amorphous gallium zinc oxide with an atomic Ga:Zn ratio of 1:1, O atom (bonded to 1 Ga and 2 Zn; 3.70 Å from the defect) at an O vacancy holding one H (charge -1; as H on metal; the missing O was bonded to 2 Ga and 1 Zn; nearest metals Ga at 1.4 Å, Ga at 2.0 Å, Zn at 2.0 Å, Ga at 3.3 Å and Ga at 3.5 Å); r2SCAN (remark: not checked against measurements; a learned potential made the glass; metals trap two of the electrons; includes a lasting rearrangement of the glass; without the cell's charged background, about 0.2 eV higher per unit of positive charge; with the core hole its sign may differ); ΔE_B(O 1s, initial state) with respect to the pristine-film O average -0.75 eV; O 1s binding energy shift in the initial-state approximation, relative to the same atom without the defect -0.05 eV
amorphous InGaZnO_x (In/Ga/Zn molar ratio 1/4/1), O atom (bonded to 1 In and 2 Ga; 2.00 Å from the defect) at an O vacancy (charge +2; the missing O was bonded to 3 Ga; nearest metals Ga at 1.7 Å, Ga at 2.3 Å, Ga at 2.3 Å, Ga at 3.4 Å and Ga at 3.6 Å); r2SCAN (remark: not checked against measurements; a learned potential made the glass; without the cell's charged background, about 0.2 eV higher per unit of positive charge; with the core hole its sign may differ); ΔE_B(O 1s, initial state) with respect to the pristine-film O average 0.23 eV; O 1s binding energy shift in the initial-state approximation, relative to the same atom without the defect 0.58 eV
amorphous InGaZnO_x (In/Ga/Zn molar ratio 1/3/6), O atom (bonded to 1 In and 3 Zn; 2.70 Å from the defect) at an O vacancy holding one H (charge -1; as H on metal; the missing O was bonded to 3 In and 1 Zn; nearest metals In at 2.1 Å, Zn at 2.3 Å, In at 2.4 Å, In at 2.4 Å and In at 3.1 Å); r2SCAN (remark: not checked against measurements; a learned potential made the glass; it may ionize in a larger cell; metals trap two of the electrons, and in HSE06 such forms are almost never as stable as charge +1; without the cell's charged background, about 0.2 eV higher per unit of positive charge; with the core hole its sign may differ); ΔE_B(O 1s, initial state) with respect to the pristine-film O average 0.21 eV; O 1s binding energy shift in the initial-state approximation, relative to the same atom without the defect -0.07 eV
amorphous InGaZnO_x (In/Ga/Zn molar ratio 5/1/3), O atom (bonded to 2 In and 2 Zn; 3.39 Å from the defect) at an O vacancy with one H 2.5 Å away (charge -1; as H on metal; the missing O was bonded to 3 In and 1 Zn; the metals nearest to the vacant site are In at 1.6 Å, In at 1.8 Å, Zn at 2.7 Å, In at 2.7 Å and In at 3.3 Å); r2SCAN (remark: not checked against measurements; a learned potential made the glass; metals trap two of the electrons, and in HSE06 such forms are almost never as stable as charge +1; without the cell's charged background, about 0.2 eV higher per unit of positive charge; with the core hole its sign may differ); ΔE_B(O 1s, initial state) with respect to the pristine-film O average 0.21 eV; O 1s binding energy shift in the initial-state approximation, relative to the same atom without the defect -0.12 eV
amorphous In-Zn oxide (In:Zn = 1:1), O atom (bonded to 4 In; 3.59 Å from the defect) at interstitial H (charge -1; as a hydroxyl; nearest metals In at 2.6 Å, Zn at 2.6 Å, In at 2.6 Å, In at 2.9 Å and Zn at 2.9 Å); r2SCAN (remark: not checked against measurements; a learned potential made the glass; metals trap two of the electrons, and in HSE06 such forms are almost never as stable as charge +1; includes a lasting rearrangement of the glass; without the cell's charged background, about 0.2 eV higher per unit of positive charge; with the core hole its sign may differ); ΔE_B(O 1s, initial state) with respect to the pristine-film O average 0.23 eV; O 1s binding energy shift in the initial-state approximation, relative to the same atom without the defect 0.01 eV
amorphous InGaZnO_x (In/Ga/Zn molar ratio 2/3/1), O atom (bonded to 1 Ga and 2 Zn; 2.96 Å from the defect) at interstitial H (charge +1; as a hydroxyl; nearest metals Ga at 2.4 Å, Ga at 2.5 Å, Ga at 2.6 Å, In at 2.8 Å and Zn at 2.8 Å); r2SCAN (remark: not checked against measurements; a learned potential made the glass; without the cell's charged background, about 0.2 eV higher per unit of positive charge; with the core hole its sign may differ); ΔE_B(O 1s, initial state) with respect to the pristine-film O average -0.31 eV; O 1s binding energy shift in the initial-state approximation, relative to the same atom without the defect 0.14 eV
amorphous InGaZnO_x (In/Ga/Zn molar ratio 4/1/1), O atom (bonded to 2 In and 1 Zn; 2.53 Å from the defect) at an O vacancy holding two H (charge +2; as one H on metal and a hydroxyl; the missing O was bonded to 3 In; nearest metals In at 2.1 Å, In at 2.1 Å, In at 2.2 Å, In at 3.0 Å and In at 3.5 Å); r2SCAN (remark: not checked against measurements; a learned potential made the glass; the structure isn't a minimum in HSE06; without the cell's charged background, about 0.2 eV higher per unit of positive charge; with the core hole its sign may differ); ΔE_B(O 1s, initial state) with respect to the pristine-film O average 0.49 eV; O 1s binding energy shift in the initial-state approximation, relative to the same atom without the defect 0.50 eV
amorphous InGaZnO_x (In/Ga/Zn molar ratio 1/2/1), O atom (neighbours Ga at 1.81 Å (which has 4 O), Ga at 1.86 Å (4 O), In at 2.25 Å (4 O); 2.67 Å from the defect) at an O vacancy holding one H (charge -1; as H on metal; the missing O was bonded to 1 In, 1 Ga and 1 Zn; nearest metals Zn at 1.7 Å, Ga at 1.9 Å, In at 2.6 Å, Ga at 3.0 Å and Ga at 3.4 Å); r2SCAN (remark: not checked against measurements; a learned potential made the glass; it may ionize in a larger cell; metals trap two of the electrons, and in HSE06 such forms are almost never as stable as charge +1; without the cell's charged background, about 0.2 eV higher per unit of positive charge; with the core hole its sign may differ); ΔE_B(O 1s, initial state) with respect to the pristine-film O average -0.22 eV; O 1s binding energy shift in the initial-state approximation, relative to the same atom without the defect -0.82 eV
Ga₂O₃ in the amorphous state, O atom (bonded to 3 Ga; 2.90 Å from the defect) at interstitial H (charge -1; as a hydroxyl; nearest metals Ga at 2.5 Å, Ga at 2.5 Å, Ga at 2.7 Å, Ga at 3.2 Å and Ga at 3.2 Å); r2SCAN (remark: not checked against measurements; a learned potential made the glass; metals trap two of the electrons; without the cell's charged background, about 0.2 eV higher per unit of positive charge; with the core hole its sign may differ); ΔE_B(O 1s, initial state) with respect to the pristine-film O average 0.52 eV; O 1s binding energy shift in the initial-state approximation, relative to the same atom without the defect -0.07 eV
amorphous gallium zinc oxide with an atomic Ga:Zn ratio of 2:1, O atom (bonded to 3 Ga and 1 Zn; 3.63 Å from the defect) at interstitial H (charge +1; as a hydroxyl; nearest metals Ga at 2.4 Å, Zn at 2.5 Å, Ga at 2.5 Å, Ga at 2.6 Å and Zn at 3.3 Å); r2SCAN (remark: not checked against measurements; a learned potential made the glass; without the cell's charged background, about 0.2 eV higher per unit of positive charge; with the core hole its sign may differ); ΔE_B(O 1s, initial state) with respect to the pristine-film O average 0.57 eV; O 1s binding energy shift in the initial-state approximation, relative to the same atom without the defect 0.12 eV
amorphous InGaZnO_x (In/Ga/Zn molar ratio 1/3/2), O atom (bonded to 2 Ga and 1 Zn; 3.59 Å from the defect) at an O vacancy (charge 0; the missing O was bonded to 1 Ga and 3 Zn; nearest metals Zn at 1.2 Å, Ga at 1.4 Å, Zn at 3.0 Å, Zn at 3.2 Å and Ga at 3.2 Å); r2SCAN (remark: not checked against measurements; a learned potential made the glass; includes a lasting rearrangement of the glass; with the core hole its sign may differ); ΔE_B(O 1s, initial state) with respect to the pristine-film O average 0.15 eV; O 1s binding energy shift in the initial-state approximation, relative to the same atom without the defect -0.06 eV
amorphous indium zinc oxide with an atomic In:Zn ratio of 5:1, O atom (bonded to 3 In and 1 Zn; 3.41 Å from the defect) at an O vacancy holding two H (charge 0; as two H on metals; the missing O was bonded to 3 In; nearest metals In at 2.0 Å, In at 2.1 Å, In at 2.2 Å, In at 3.3 Å and Zn at 3.3 Å); r2SCAN (remark: not checked against measurements; a learned potential made the glass; with the core hole its sign may differ); ΔE_B(O 1s, initial state) with respect to the pristine-film O average 0.13 eV; O 1s binding energy shift in the initial-state approximation, relative to the same atom without the defect 0.09 eV
amorphous In-Ga-Zn oxide (In:Ga:Zn = 3:2:1), O atom (bonded to 1 In and 2 Ga; 2.69 Å from the defect) at interstitial H (charge -1; as a hydroxyl; nearest metals Ga at 2.4 Å, Ga at 2.5 Å, Zn at 2.5 Å, In at 2.7 Å and In at 2.7 Å); r2SCAN (remark: not checked against measurements; a learned potential made the glass; it may ionize in a larger cell; metals trap two of the electrons, and in HSE06 such forms are almost never as stable as charge +1; without the cell's charged background, about 0.2 eV higher per unit of positive charge; with the core hole its sign may differ); ΔE_B(O 1s, initial state) with respect to the pristine-film O average -0.20 eV; O 1s binding energy shift in the initial-state approximation, relative to the same atom without the defect -0.59 eV
amorphous gallium zinc oxide with an atomic Ga:Zn ratio of 5:1, O atom (neighbours Ga at 1.90 Å (which has 5 O), Ga at 1.95 Å (6 O), Zn at 1.97 Å (4 O); 2.69 Å from the defect) at interstitial H (charge -1; as H on metal; nearest metals Ga at 1.5 Å, Zn at 2.0 Å, Ga at 3.0 Å, Ga at 3.3 Å and Ga at 3.3 Å); r2SCAN (remark: not checked against measurements; a learned potential made the glass; usually not the lowest form at this charge; includes a lasting rearrangement of the glass; without the cell's charged background, about 0.2 eV higher per unit of positive charge; with the core hole its sign may differ); ΔE_B(O 1s, initial state) with respect to the pristine-film O average -1.08 eV; O 1s binding energy shift in the initial-state approximation, relative to the same atom without the defect -0.91 eV
low-density a-InGaZnO₄ model with ρ = 5.24 g·cm⁻³, O atom (bonded to 2 Ga and 1 Zn; 2.87 Å from the defect) at an O vacancy with one H 2.5 Å away (charge -1; as H on metal; the missing O was bonded to 2 In and 2 Zn; the metals nearest to the vacant site are In at 1.7 Å, Zn at 1.8 Å, In at 2.1 Å, Zn at 2.3 Å and Ga at 3.4 Å); r2SCAN (remark: not checked against measurements; a learned potential made the glass; it may ionize in a larger cell; metals trap two of the electrons, and in HSE06 such forms are almost never as stable as charge +1; without the cell's charged background, about 0.2 eV higher per unit of positive charge; with the core hole its sign may differ); ΔE_B(O 1s, initial state) with respect to the pristine-film O average 0.19 eV; O 1s binding energy shift in the initial-state approximation, relative to the same atom without the defect 0.08 eV
amorphous gallium zinc oxide with an atomic Ga:Zn ratio of 1:5, O atom (bonded to 1 Ga and 3 Zn; 3.37 Å from the defect) at interstitial H (charge +1; as a hydroxyl; nearest metals Zn at 2.4 Å, Zn at 2.5 Å, Zn at 2.6 Å, Zn at 2.8 Å and Zn at 2.8 Å); r2SCAN (remark: not checked against measurements; a learned potential made the glass; without the cell's charged background, about 0.2 eV higher per unit of positive charge; with the core hole its sign may differ); ΔE_B(O 1s, initial state) with respect to the pristine-film O average 0.48 eV; O 1s binding energy shift in the initial-state approximation, relative to the same atom without the defect 0.07 eV